Relaxed structures from a DFT study of the reaction O-GeI3* + H → O-GeI2* + HI (ligand's removal by a hydrogen atom; following O-H* + GeI4 → O-GeI3* + HI; the grafted Ge is bonded to one O of the surface) on α-cristobalite SiO2(101) with 4.9 single silanols per nm²

They can include metastable forms, forms that only their symmetry keeps from distorting, and reference structures, such as a clean host or a free molecule. Many lattices were held, and may come from another functional. Learned potentials proposed many of the starting structures, and made any amorphous part.

A slab (1 Ge, 15 H, 3 I, 64 O and 32 Si atoms), relaxed in r2SCAN+rVV10 with the first 40 atoms held:
115
Lattice="12.8567 0 0 -2.0524 12.6918 0 0 0 22.5" pbc="T T F"
H 7.08 2.814 6
H 3.353 5.987 6
H -0.375 9.16 6
H 8.755 12.333 6
H 1.73 0.184 6.474
H 10.859 3.357 6.474
H 7.132 6.53 6.474
H 3.405 9.703 6.474
O 5.86 1.102 7.332
O 2.133 4.275 7.332
O 11.262 7.448 7.332
O 7.535 10.621 7.332
Si 6.589 2.542 7.355
Si 2.862 5.715 7.355
Si -0.866 8.888 7.355
Si 8.264 12.061 7.355
Si 2.254 0.295 7.843
O 9.267 0.518 7.774
Si 11.383 3.467 7.843
O 5.539 3.691 7.774
Si 7.656 6.64 7.843
O 1.812 6.864 7.774
Si 3.929 9.813 7.843
O 10.941 10.037 7.774
O 0 2.816 7.898
O 9.129 5.989 7.898
O 5.402 9.162 7.898
O 1.675 12.335 7.898
Si 5.232 0.017 8.345
O 2.383 1.84 8.29
Si 1.505 3.19 8.345
O 11.512 5.013 8.29
Si 10.634 6.363 8.345
O 7.785 8.186 8.29
Si 6.907 9.536 8.345
O 4.058 11.358 8.29
O 7.806 2.577 8.414
O 4.078 5.75 8.414
O 0.351 8.923 8.414
O 9.481 12.096 8.414
Si 10.777 11.238 8.85
Si 9.108 1.72 8.853
O 10.409 2.677 8.865
Si 5.379 4.893 8.853
O 6.681 5.848 8.866
Si 1.651 8.065 8.854
O 2.952 9.022 8.866
O -0.773 12.189 8.867
O 5.235 0.628 9.845
O 1.527 3.835 9.82
O 10.669 7.012 9.82
O 6.933 10.181 9.821
O 10.546 10.662 10.34
O 8.93 1.152 10.354
O 5.192 4.321 10.354
O 1.463 7.488 10.353
O 0.106 2.137 11.236
O 9.209 5.331 11.208
O 5.443 8.526 11.211
Si 4.599 0.407 11.314
Si 0.86 3.572 11.259
Si 9.987 6.752 11.252
Si 6.246 9.935 11.254
O 1.717 11.702 11.307
O -0.181 4.762 11.593
O 8.956 7.948 11.583
O 5.241 11.149 11.589
O 3.608 1.637 11.661
Si 9.405 1.365 11.891
Si 5.676 4.55 11.884
Si 1.922 7.687 11.894
Si 11.032 10.844 11.872
O 10.878 0.755 12.141
O 7.145 3.936 12.136
O -0.36 10.191 12.061
O 5.793 6.12 12.245
O 3.4 7.094 12.152
O 9.525 2.932 12.269
O 2.019 9.253 12.285
O -1.673 12.402 12.271
O 5.764 0.396 12.434
Si 12.431 1.107 12.38
O 2.025 3.62 12.378
Si 8.694 4.31 12.365
O 11.14 6.766 12.388
Si 4.947 7.49 12.363
O 7.4 9.926 12.387
Si 1.164 10.618 12.372
Si -0.402 5.889 12.739
Si 8.718 9.061 12.737
O 8.348 0.593 12.831
Si 3.355 2.789 12.774
O 4.627 3.785 12.849
O 0.873 6.879 12.826
O 9.984 10.064 12.826
Si 5.056 12.245 12.777
O -0.185 1.8 13.837
O 8.923 5.027 13.814
O 5.179 8.188 13.819
O 1.339 11.308 13.833
H 6.096 8.2 14.136
O 8.379 8.322 14.15
H 0.719 1.747 14.184
O 2.964 2.161 14.221
H 9.829 4.979 14.157
O -0.753 5.167 14.157
H 4.851 10.548 14.22
O 4.916 11.511 14.211
H -0.391 4.285 14.305
H 8.697 7.417 14.261
H 3.594 1.614 14.708
Ge 1.153 10.881 15.529
I 2.19 8.656 15.973
I -1.295 10.922 16.037
I 4.415 0.006 16.773

A slab (1 Ge, 15 H, 3 I, 64 O and 32 Si atoms), relaxed in r2SCAN+rVV10 with the first 40 atoms held:
115
Lattice="12.8567 0 0 -2.0524 12.6918 0 0 0 22.5" pbc="T T F"
H 7.08 2.814 6
H 3.353 5.987 6
H -0.375 9.16 6
H 8.755 12.333 6
H 1.73 0.184 6.474
H 10.859 3.357 6.474
H 7.132 6.53 6.474
H 3.405 9.703 6.474
O 5.86 1.102 7.332
O 2.133 4.275 7.332
O 11.262 7.448 7.332
O 7.535 10.621 7.332
Si 6.589 2.542 7.355
Si 2.862 5.715 7.355
Si -0.866 8.888 7.355
Si 8.264 12.061 7.355
Si 2.254 0.295 7.843
O 9.267 0.518 7.774
Si 11.383 3.467 7.843
O 5.539 3.691 7.774
Si 7.656 6.64 7.843
O 1.812 6.864 7.774
Si 3.929 9.813 7.843
O 10.941 10.037 7.774
O 0 2.816 7.898
O 9.129 5.989 7.898
O 5.402 9.162 7.898
O 1.675 12.335 7.898
Si 5.232 0.017 8.345
O 2.383 1.84 8.29
Si 1.505 3.19 8.345
O 11.512 5.013 8.29
Si 10.634 6.363 8.345
O 7.785 8.186 8.29
Si 6.907 9.536 8.345
O 4.058 11.358 8.29
O 7.806 2.577 8.414
O 4.078 5.75 8.414
O 0.351 8.923 8.414
O 9.481 12.096 8.414
Si 10.778 11.239 8.849
Si 9.109 1.722 8.85
O 10.41 2.678 8.864
Si 5.378 4.891 8.851
O 6.68 5.848 8.865
Si 1.65 8.064 8.853
O 2.952 9.022 8.866
O -0.772 12.19 8.868
O 5.24 0.64 9.839
O 1.533 3.842 9.816
O 10.673 7.02 9.816
O 6.911 10.161 9.834
O 5.195 4.29 10.34
O 1.454 7.481 10.348
O 10.549 10.668 10.341
O 8.942 1.156 10.353
O 0.123 2.141 11.23
O 9.194 5.359 11.196
Si 9.99 6.768 11.249
Si 4.606 0.419 11.306
Si 0.868 3.579 11.255
O 5.44 8.559 11.313
Si 6.261 9.954 11.296
O 1.76 11.694 11.301
O -0.18 4.762 11.589
O 8.973 7.972 11.587
O 5.289 11.197 11.631
O 3.59 1.628 11.654
Si 9.432 1.396 11.879
Si 5.688 4.534 11.865
Si 1.93 7.667 11.886
Si 11.054 10.852 11.866
O -0.335 10.199 12.034
O 10.896 0.768 12.139
O 7.158 3.918 12.122
O 3.398 7.049 12.122
O 9.567 2.967 12.235
O 5.805 6.106 12.188
Si 8.7 4.323 12.347
O 2.034 9.234 12.277
O -1.649 12.411 12.266
O 5.773 0.448 12.425
Si 12.451 1.113 12.375
O 2.033 3.632 12.374
O 11.142 6.764 12.386
Si 4.937 7.456 12.396
O 7.438 9.949 12.405
Si 1.193 10.604 12.351
Si -0.402 5.887 12.736
O 8.364 0.664 12.839
Si 3.358 2.79 12.762
O 4.642 3.769 12.838
O 0.875 6.875 12.827
Si 8.751 9.076 12.754
O 10.021 10.077 12.837
Si 5.073 12.313 12.782
O -0.165 1.805 13.833
O 8.922 5.029 13.804
O 1.355 11.298 13.815
O 5.088 8.005 13.909
H 9.829 4.993 14.142
H 0.742 1.762 14.172
O 2.966 2.165 14.213
O -0.753 5.159 14.153
H 8.684 7.406 14.243
H 5.954 8.312 14.202
O 8.454 8.341 14.173
O 4.924 11.532 14.189
H -0.402 4.27 14.288
H 3.598 1.61 14.687
H 4.572 11.997 14.955
Ge 1.165 10.845 15.498
I 2.178 8.629 15.968
I -1.263 10.992 16.055
I 2.445 12.677 16.71

A slab (1 Ge, 15 H, 3 I, 64 O and 32 Si atoms), relaxed in r2SCAN+rVV10 with the first 40 atoms held:
115
Lattice="12.8567 0 0 -2.0524 12.6918 0 0 0 22.5" pbc="T T F"
H 7.08 2.814 6
H 3.353 5.987 6
H -0.375 9.16 6
H 8.755 12.333 6
H 1.73 0.184 6.474
H 10.859 3.357 6.474
H 7.132 6.53 6.474
H 3.405 9.703 6.474
O 5.86 1.102 7.332
O 2.133 4.275 7.332
O 11.262 7.448 7.332
O 7.535 10.621 7.332
Si 6.589 2.542 7.355
Si 2.862 5.715 7.355
Si -0.866 8.888 7.355
Si 8.264 12.061 7.355
Si 2.254 0.295 7.843
O 9.267 0.518 7.774
Si 11.383 3.467 7.843
O 5.539 3.691 7.774
Si 7.656 6.64 7.843
O 1.812 6.864 7.774
Si 3.929 9.813 7.843
O 10.941 10.037 7.774
O 0 2.816 7.898
O 9.129 5.989 7.898
O 5.402 9.162 7.898
O 1.675 12.335 7.898
Si 5.232 0.017 8.345
O 2.383 1.84 8.29
Si 1.505 3.19 8.345
O 11.512 5.013 8.29
Si 10.634 6.363 8.345
O 7.785 8.186 8.29
Si 6.907 9.536 8.345
O 4.058 11.358 8.29
O 7.806 2.577 8.414
O 4.078 5.75 8.414
O 0.351 8.923 8.414
O 9.481 12.096 8.414
Si 9.109 1.72 8.849
Si 10.779 11.239 8.848
O 10.408 2.678 8.865
Si 5.377 4.892 8.855
O 6.681 5.847 8.867
Si 1.648 8.066 8.853
O 2.954 9.019 8.868
O -0.772 12.192 8.866
O 5.251 0.639 9.834
O 1.547 3.845 9.816
O 10.637 7 9.829
O 6.945 10.158 9.831
O 8.943 1.134 10.346
O 10.566 10.663 10.339
O 5.178 4.324 10.356
O 1.428 7.511 10.354
O 0.128 2.146 11.209
Si 4.621 0.388 11.294
Si 0.884 3.577 11.256
O 9.208 5.359 11.296
Si 10 6.773 11.294
O 5.492 8.507 11.28
Si 6.302 9.909 11.284
O 1.792 11.659 11.297
O 3.601 1.588 11.648
O -0.154 4.762 11.599
O 5.276 11.123 11.598
O 9 7.987 11.654
Si 9.455 1.363 11.867
Si 5.68 4.509 11.888
Si 1.942 7.66 11.882
Si -1.756 10.861 11.854
O 3.419 7.033 12.029
O -0.295 10.195 12.016
O 10.924 0.744 12.113
O 7.148 3.875 12.087
O 9.554 2.927 12.235
O -1.594 12.425 12.231
O 5.795 6.067 12.3
O 2.069 9.213 12.341
O 5.809 0.413 12.394
Si 12.476 1.107 12.352
O 2.048 3.6 12.38
Si 8.681 4.281 12.39
O 11.191 6.776 12.388
Si 4.946 7.436 12.374
O 7.453 9.938 12.413
Si 1.226 10.594 12.378
Si 5.097 12.265 12.723
O 8.411 0.575 12.822
Si 3.359 2.738 12.764
O 4.642 3.718 12.85
Si -0.372 5.882 12.753
O 0.919 6.858 12.843
Si 8.801 9.119 12.805
O 10.063 10.127 12.845
O -0.152 1.795 13.814
O 1.382 11.322 13.828
O 8.795 4.882 13.89
O 5.159 8.028 13.874
H 4.9 8.94 14.048
H 0.759 1.769 14.145
O 4.919 11.484 14.144
O 2.973 2.062 14.196
H 9.678 5.087 14.223
O -0.708 5.158 14.17
H -0.423 4.243 14.277
O 8.674 8.486 14.286
H 3.486 1.296 14.478
H 7.888 7.963 14.474
H 1.577 10.783 14.601
I 6.466 1.814 15.845
Ge 5.08 12.094 15.793
I 7.44 11.711 16.484
I 3.467 10.64 17.063

A slab (1 Ge, 15 H, 3 I, 64 O and 32 Si atoms), relaxed in r2SCAN+rVV10 with the first 40 atoms held:
115
Lattice="12.8567 0 0 -2.0524 12.6918 0 0 0 22.5" pbc="T T F"
H 7.08 2.814 6
H 3.353 5.987 6
H -0.375 9.16 6
H 8.755 12.333 6
H 1.73 0.184 6.474
H 10.859 3.357 6.474
H 7.132 6.53 6.474
H 3.405 9.703 6.474
O 5.86 1.102 7.332
O 2.133 4.275 7.332
O 11.262 7.448 7.332
O 7.535 10.621 7.332
Si 6.589 2.542 7.355
Si 2.862 5.715 7.355
Si -0.866 8.888 7.355
Si 8.264 12.061 7.355
Si 2.254 0.294 7.843
O 9.266 0.518 7.774
Si 11.383 3.467 7.843
O 5.539 3.691 7.774
Si 7.656 6.64 7.843
O 1.812 6.864 7.774
Si 3.929 9.813 7.843
O 10.942 10.037 7.774
O 0 2.816 7.898
O 9.129 5.989 7.898
O 5.402 9.162 7.898
O 1.675 12.335 7.898
Si 5.232 0.017 8.345
O 2.383 1.84 8.29
Si 1.505 3.19 8.345
O 11.512 5.013 8.29
Si 10.634 6.363 8.345
O 7.785 8.186 8.29
Si 6.907 9.536 8.345
O 4.058 11.358 8.29
O 7.806 2.577 8.414
O 4.078 5.75 8.414
O 0.351 8.923 8.414
O 9.48 12.096 8.414
Si 10.779 11.24 8.846
Si 9.107 1.719 8.853
O 10.409 2.676 8.866
Si 5.377 4.893 8.854
O 6.681 5.847 8.867
Si 1.649 8.064 8.851
O 2.952 9.02 8.868
O -0.772 12.191 8.867
O 5.253 0.64 9.84
O 1.539 3.842 9.817
O 10.642 7.003 9.828
O 6.947 10.165 9.827
O 8.933 1.134 10.349
O 1.44 7.484 10.344
O 10.564 10.663 10.337
O 5.178 4.324 10.354
O 0.119 2.137 11.214
Si 4.629 0.392 11.307
Si 0.877 3.568 11.256
O 9.231 5.34 11.28
Si 10.006 6.762 11.291
O 5.482 8.511 11.258
Si 6.298 9.912 11.276
O 1.793 11.663 11.28
O -0.161 4.752 11.605
O 5.284 11.127 11.601
O 3.609 1.588 11.677
O 8.992 7.963 11.656
Si 9.437 1.349 11.875
Si 5.69 4.518 11.88
Si 1.951 7.65 11.87
Si 11.087 10.857 11.853
O -0.305 10.191 12.021
O 10.91 0.729 12.108
O 7.156 3.879 12.076
O 3.428 7.033 12.052
O 9.552 2.914 12.245
O -1.606 12.417 12.241
O 5.809 6.078 12.285
O 2.069 9.213 12.283
Si 1.224 10.584 12.338
O 5.801 0.395 12.426
Si 12.458 1.099 12.354
O 2.044 3.595 12.373
Si 8.69 4.275 12.382
O 11.195 6.775 12.388
Si 4.96 7.446 12.369
O 7.45 9.922 12.403
O 8.392 0.572 12.835
Si 3.366 2.76 12.774
O 4.651 3.736 12.846
Si -0.368 5.881 12.752
O 0.923 6.855 12.832
Si 8.791 9.101 12.8
O 10.054 10.109 12.835
Si 5.091 12.239 12.756
O -0.179 1.788 13.818
O 1.4 11.286 13.799
O 8.804 4.894 13.875
O 5.206 8.046 13.859
H 4.98 8.968 14.037
O 4.927 11.392 14.137
H 0.722 1.741 14.171
O 2.974 2.143 14.229
H 9.686 5.107 14.206
O -0.694 5.168 14.177
H -0.419 4.249 14.282
O 8.666 8.482 14.287
H 7.878 7.96 14.472
H 3.615 1.605 14.709
H 4.622 11.846 14.931
Ge 1.2 10.855 15.485
I 2.185 8.618 15.967
I -1.219 11.018 16.04
I 2.547 12.65 16.677

A slab (1 Ge, 15 H, 3 I, 64 O and 32 Si atoms), relaxed in r2SCAN+rVV10 with the first 40 atoms held:
115
Lattice="12.8567 0 0 -2.0524 12.6918 0 0 0 25" pbc="T T F"
H 7.08 2.814 6
H 3.353 5.987 6
H -0.375 9.16 6
H 8.755 12.333 6
H 1.73 0.184 6.474
H 10.859 3.357 6.474
H 7.132 6.53 6.474
H 3.405 9.703 6.474
O 5.86 1.102 7.332
O 2.133 4.275 7.332
O 11.262 7.448 7.332
O 7.535 10.621 7.332
Si 6.589 2.542 7.355
Si 2.862 5.715 7.355
Si -0.866 8.888 7.355
Si 8.264 12.061 7.355
Si 2.254 0.294 7.843
O 9.266 0.518 7.774
Si 11.383 3.467 7.843
O 5.539 3.691 7.774
Si 7.656 6.64 7.843
O 1.812 6.864 7.774
Si 3.929 9.813 7.843
O 10.942 10.037 7.774
O 0 2.816 7.898
O 9.129 5.989 7.898
O 5.402 9.162 7.898
O 1.675 12.335 7.898
Si 5.232 0.017 8.345
O 2.383 1.84 8.29
Si 1.505 3.19 8.345
O 11.512 5.013 8.29
Si 10.634 6.363 8.345
O 7.785 8.186 8.29
Si 6.907 9.536 8.345
O 4.058 11.358 8.29
O 7.806 2.577 8.414
O 4.078 5.75 8.414
O 0.351 8.923 8.414
O 9.48 12.096 8.414
Si 1.65 8.065 8.85
Si 10.779 11.24 8.846
Si 9.108 1.719 8.853
O 10.409 2.676 8.865
Si 5.378 4.893 8.854
O 6.681 5.848 8.867
O 2.953 9.021 8.868
O -0.772 12.191 8.867
O 5.251 0.639 9.841
O 1.539 3.842 9.817
O 10.642 7.003 9.829
O 6.948 10.164 9.827
O 8.933 1.135 10.35
O 1.439 7.483 10.342
O 10.564 10.662 10.336
O 5.177 4.325 10.354
O 0.118 2.136 11.212
Si 4.626 0.392 11.307
Si 0.875 3.567 11.254
O 9.229 5.339 11.278
Si 10.004 6.76 11.291
O 5.478 8.512 11.255
Si 6.296 9.911 11.276
O 1.788 11.664 11.282
O -0.163 4.752 11.601
O 5.283 11.128 11.598
O 3.607 1.589 11.676
O 8.99 7.961 11.657
Si 9.435 1.351 11.877
Si 5.687 4.52 11.881
Si 1.949 7.65 11.868
Si 11.084 10.856 11.854
O -0.309 10.19 12.022
O 10.908 0.73 12.112
O 7.153 3.882 12.08
O 3.426 7.033 12.05
O -1.609 12.417 12.241
O 9.548 2.915 12.25
O 5.806 6.08 12.284
O 2.067 9.214 12.28
Si 1.22 10.584 12.339
O 5.798 0.395 12.425
Si 12.457 1.1 12.354
O 2.041 3.594 12.372
Si 8.687 4.277 12.383
O 11.191 6.771 12.389
Si 4.957 7.448 12.367
O 7.446 9.918 12.405
O 8.389 0.571 12.834
Si 3.364 2.759 12.774
O 4.647 3.738 12.845
Si -0.37 5.878 12.751
O 0.92 6.855 12.829
Si 8.789 9.099 12.801
O 10.049 10.109 12.834
Si 5.089 12.238 12.754
O -0.177 1.79 13.816
O 1.395 11.283 13.801
O 8.803 4.902 13.874
O 5.202 8.05 13.856
H 4.98 8.974 14.033
O 4.922 11.39 14.135
H 0.724 1.742 14.17
O 2.972 2.143 14.228
H 9.686 5.106 14.207
O -0.692 5.162 14.175
H -0.418 4.243 14.277
O 8.666 8.481 14.289
H 7.885 7.949 14.473
H 3.615 1.608 14.711
H 4.602 11.84 14.925
Ge 1.193 10.846 15.486
I 2.167 8.602 15.958
I -1.224 11.023 16.049
I 2.545 12.635 16.683

A slab (1 Ge, 16 H, 3 I, 64 O and 32 Si atoms, net moment 1 μB), relaxed in r2SCAN+rVV10 with the first 40 atoms held:
116
Lattice="12.8567 0 0 -2.0524 12.6918 0 0 0 25" pbc="T T F"
H 7.08 2.814 6
H 3.353 5.987 6
H -0.375 9.16 6
H 8.755 12.333 6
H 1.73 0.184 6.474
H 10.859 3.357 6.474
H 7.132 6.53 6.474
H 3.405 9.703 6.474
O 5.86 1.102 7.332
O 2.133 4.275 7.332
O 11.262 7.448 7.332
O 7.535 10.621 7.332
Si 6.589 2.542 7.355
Si 2.862 5.715 7.355
Si -0.866 8.888 7.355
Si 8.264 12.061 7.355
Si 2.254 0.294 7.843
O 9.266 0.518 7.774
Si 11.383 3.467 7.843
O 5.539 3.691 7.774
Si 7.656 6.64 7.843
O 1.812 6.864 7.774
Si 3.929 9.813 7.843
O 10.942 10.037 7.774
O 0 2.816 7.898
O 9.129 5.989 7.898
O 5.402 9.162 7.898
O 1.675 12.335 7.898
Si 5.232 0.017 8.345
O 2.383 1.84 8.29
Si 1.505 3.19 8.345
O 11.512 5.013 8.29
Si 10.634 6.363 8.345
O 7.785 8.186 8.29
Si 6.907 9.536 8.345
O 4.058 11.358 8.29
O 7.806 2.577 8.414
O 4.078 5.75 8.414
O 0.351 8.923 8.414
O 9.48 12.096 8.414
Si 9.105 1.719 8.847
Si 5.381 4.894 8.849
Si 10.775 11.239 8.847
O 10.408 2.674 8.867
O 6.681 5.851 8.867
Si 1.65 8.066 8.854
O 2.954 9.019 8.867
O -0.772 12.188 8.868
O 5.265 0.659 9.829
O 1.552 3.807 9.835
O 10.648 6.996 9.831
O 6.934 10.169 9.828
O 8.901 1.124 10.333
O 5.214 4.308 10.346
O 10.527 10.666 10.333
O 1.453 7.496 10.354
O 0.114 2.119 11.245
O 1.847 11.621 11.214
Si 4.641 0.369 11.289
Si 0.911 3.528 11.287
O 9.255 5.319 11.286
Si 10.03 6.744 11.3
O 5.529 8.488 11.278
Si 6.323 9.9 11.292
O -0.104 4.732 11.638
O 3.603 1.542 11.681
O 9.01 7.934 11.676
O 5.285 11.087 11.653
Si 9.452 1.318 11.842
Si 11.104 10.823 11.834
Si 5.725 4.499 11.869
Si 1.974 7.658 11.88
O -0.281 10.162 11.892
O 10.912 0.656 12.01
O 3.453 7.036 12.046
O 7.188 3.849 12.109
O 9.593 2.879 12.222
Si 12.445 1.048 12.343
O 5.84 6.055 12.276
O 2.09 9.218 12.31
Si 1.224 10.58 12.287
O -1.599 12.378 12.26
O 5.818 0.385 12.402
O 2.072 3.516 12.414
Si 8.737 4.242 12.381
O 11.224 6.746 12.388
Si 4.988 7.421 12.374
O 7.503 9.932 12.389
O 8.408 0.57 12.83
Si 3.416 2.706 12.796
O 4.691 3.706 12.825
Si -0.329 5.872 12.769
O 0.955 6.856 12.844
Si 8.821 9.085 12.81
O 10.114 10.054 12.845
Si 5.103 12.238 12.768
O 1.244 11.342 13.71
O -0.258 1.737 13.811
O 8.855 4.824 13.888
O 5.242 7.989 13.876
H 4.86 8.837 14.132
H 9.734 5.041 14.225
O -0.664 5.173 14.199
O 4.92 11.477 14.197
O 3.218 2.072 14.279
H 6.83 2.66 14.273
H -0.316 4.285 14.343
O 8.652 8.477 14.296
H 0.293 1.275 14.456
H 7.81 8.05 14.491
H 3.963 2.166 14.885
H 5.063 12.007 14.989
Ge 1.527 11.423 15.436
I 6.575 2.207 15.808
I 2.347 9.114 16.177
I -0.776 12.031 16.405

A slab (1 Ge, 15 H, 2 I, 64 O and 32 Si atoms, net moment 1 μB), relaxed in r2SCAN+rVV10 with the first 40 atoms held:
114
Lattice="12.8567 0 0 -2.0524 12.6918 0 0 0 25" pbc="T T F"
H 7.08 2.814 6
H 3.353 5.987 6
H -0.375 9.16 6
H 8.755 12.333 6
H 1.73 0.184 6.474
H 10.859 3.357 6.474
H 7.132 6.53 6.474
H 3.405 9.703 6.474
O 5.86 1.102 7.332
O 2.133 4.275 7.332
O 11.262 7.448 7.332
O 7.535 10.621 7.332
Si 6.589 2.542 7.355
Si 2.862 5.715 7.355
Si -0.866 8.888 7.355
Si 8.264 12.061 7.355
Si 2.254 0.294 7.843
O 9.266 0.518 7.774
Si 11.383 3.467 7.843
O 5.539 3.691 7.774
Si 7.656 6.64 7.843
O 1.812 6.864 7.774
Si 3.929 9.813 7.843
O 10.942 10.037 7.774
O 0 2.816 7.898
O 9.129 5.989 7.898
O 5.402 9.162 7.898
O 1.675 12.335 7.898
Si 5.232 0.017 8.345
O 2.383 1.84 8.29
Si 1.505 3.19 8.345
O 11.512 5.013 8.29
Si 10.634 6.363 8.345
O 7.785 8.186 8.29
Si 6.907 9.536 8.345
O 4.058 11.358 8.29
O 7.806 2.577 8.414
O 4.078 5.75 8.414
O 0.351 8.923 8.414
O 9.48 12.096 8.414
Si 1.647 8.064 8.85
Si 10.778 11.24 8.845
Si 9.108 1.719 8.854
O 10.409 2.676 8.867
Si 5.378 4.894 8.856
O 6.682 5.848 8.867
O 2.953 9.018 8.87
O -0.771 12.19 8.868
O 5.258 0.641 9.839
O 1.546 3.838 9.818
O 10.645 7 9.829
O 6.949 10.157 9.833
O 1.415 7.484 10.34
O 10.553 10.667 10.335
O 8.933 1.137 10.352
O 5.185 4.335 10.361
O 0.123 2.126 11.206
Si 4.634 0.379 11.303
Si 0.883 3.555 11.254
O 9.24 5.326 11.276
Si 10.013 6.748 11.292
O 5.495 8.492 11.263
Si 6.31 9.893 11.286
O 1.81 11.643 11.262
O -0.154 4.739 11.602
O 5.29 11.101 11.624
O 3.606 1.564 11.68
O 8.997 7.945 11.666
Si 11.09 10.854 11.847
Si 9.439 1.344 11.879
Si 5.686 4.518 11.894
Si 1.942 7.631 11.862
O 3.42 7.009 12.003
O -0.301 10.186 11.984
O 10.913 0.725 12.109
O 7.156 3.89 12.095
O -1.603 12.411 12.25
O 9.547 2.905 12.263
O 5.791 6.072 12.326
O 2.066 9.19 12.296
Si 1.225 10.57 12.319
O 5.806 0.383 12.42
Si 12.462 1.094 12.353
O 2.046 3.576 12.375
Si 8.695 4.274 12.389
O 11.202 6.76 12.39
Si 4.936 7.441 12.369
O 7.458 9.896 12.419
O 8.397 0.558 12.837
Si 3.367 2.737 12.777
O 4.651 3.712 12.844
Si -0.364 5.862 12.754
O 0.928 6.838 12.841
Si 8.81 9.087 12.808
O 10.063 10.105 12.833
Si 5.094 12.229 12.762
O -0.171 1.792 13.811
O 1.386 11.256 13.789
O 8.831 4.911 13.874
O 5.097 8.069 13.858
H 4.984 9.019 13.987
H 0.734 1.752 14.155
O 2.974 2.116 14.229
O -0.701 5.136 14.17
H 9.725 5.07 14.203
O 4.914 11.397 14.153
H -0.412 4.221 14.274
O 8.719 8.471 14.3
H 8.027 7.826 14.475
H 3.587 1.524 14.68
H 4.662 11.877 14.951
Ge 1.474 10.553 15.414
I -0.887 9.9 16.056
I 2.472 12.526 16.755

A slab (1 Ge, 15 H, 2 I, 64 O and 32 Si atoms, net moment 1 μB), relaxed in r2SCAN+rVV10 with the first 40 atoms held:
114
Lattice="12.8567 0 0 -2.0524 12.6918 0 0 0 25" pbc="T T F"
H 7.08 2.814 6
H 3.353 5.987 6
H -0.375 9.16 6
H 8.755 12.333 6
H 1.73 0.184 6.474
H 10.859 3.357 6.474
H 7.132 6.53 6.474
H 3.405 9.703 6.474
O 5.86 1.102 7.332
O 2.133 4.275 7.332
O 11.262 7.448 7.332
O 7.535 10.621 7.332
Si 6.589 2.542 7.355
Si 2.862 5.715 7.355
Si -0.866 8.888 7.355
Si 8.264 12.061 7.355
Si 2.254 0.294 7.843
O 9.266 0.518 7.774
Si 11.383 3.467 7.843
O 5.539 3.691 7.774
Si 7.656 6.64 7.843
O 1.812 6.864 7.774
Si 3.929 9.813 7.843
O 10.942 10.037 7.774
O 0 2.816 7.898
O 9.129 5.989 7.898
O 5.402 9.162 7.898
O 1.675 12.335 7.898
Si 5.232 0.017 8.345
O 2.383 1.84 8.29
Si 1.505 3.19 8.345
O 11.512 5.013 8.29
Si 10.634 6.363 8.345
O 7.785 8.186 8.29
Si 6.907 9.536 8.345
O 4.058 11.358 8.29
O 7.806 2.577 8.414
O 4.078 5.75 8.414
O 0.351 8.923 8.414
O 9.48 12.096 8.414
Si 10.777 11.24 8.843
Si 9.108 1.718 8.855
O 10.409 2.675 8.866
Si 5.378 4.894 8.855
O 6.682 5.847 8.867
Si 1.648 8.065 8.85
O 2.954 9.019 8.869
O -0.771 12.189 8.869
O 5.262 0.648 9.836
O 1.539 3.828 9.825
O 10.649 7.002 9.827
O 6.953 10.158 9.832
O 1.422 7.492 10.343
O 10.536 10.669 10.331
O 8.938 1.131 10.352
O 5.18 4.331 10.357
O 0.135 2.096 11.213
O 1.835 11.615 11.23
Si 4.638 0.362 11.295
Si 0.885 3.532 11.265
O 9.259 5.309 11.268
Si 10.02 6.739 11.289
O 5.513 8.485 11.263
Si 6.32 9.89 11.287
O -0.157 4.705 11.636
O 5.303 11.098 11.627
O 3.598 1.537 11.682
O 8.996 7.928 11.663
Si 11.087 10.832 11.838
Si 9.438 1.329 11.882
Si 5.694 4.51 11.885
Si 1.952 7.636 11.866
O -0.299 10.172 11.947
O 3.431 7.018 12.001
O 10.914 0.708 12.114
O 7.165 3.881 12.071
O 9.552 2.891 12.267
O 5.795 6.061 12.324
O 2.066 9.193 12.309
Si 1.223 10.567 12.3
O -1.604 12.383 12.274
O 5.804 0.374 12.419
Si 12.462 1.072 12.36
O 2.049 3.539 12.387
Si 8.702 4.262 12.38
O 11.213 6.755 12.382
Si 4.95 7.436 12.37
O 7.475 9.896 12.414
O 8.398 0.543 12.837
Si 3.383 2.716 12.775
O 4.666 3.692 12.835
Si -0.356 5.859 12.76
O 0.944 6.819 12.829
Si 8.812 9.067 12.81
O 10.082 10.069 12.836
Si 5.089 12.219 12.771
O 1.358 11.307 13.744
O -0.173 1.766 13.822
O 8.818 4.905 13.863
O 5.128 8.056 13.859
H 4.962 8.997 14.006
H 0.741 1.789 14.14
O 3.018 2.101 14.241
H 9.704 5.086 14.201
O -0.697 5.175 14.198
O 4.894 11.409 14.168
H -0.423 4.258 14.321
O 8.707 8.445 14.295
H 7.97 7.855 14.48
H 3.711 1.69 14.771
H 4.296 11.771 14.832
Ge 0.457 11.338 15.263
I -0.268 8.97 15.809
I 2.256 12.375 16.808
